Compound & System & Method & Remark & log10 of the probability of reaction per impinging gas molecule at 300 °C, provided the layer does not block it \\
\hline
cleavage of H2O2* into OOH* and H* on the (111) face of iridium predosed with 2.5 Me-amd per square nanometre & 1.61 nm² cell, Me-amd: N,N'-dimethylacetamidinate & harmonic transition-state theory on optB88-vdW//rev-vdW-DF2 & the same calculation in rev-vdW-DF2 missed its lab check on clean surfaces' barriers; any barrier to entering the layer is left out & 0.0 \\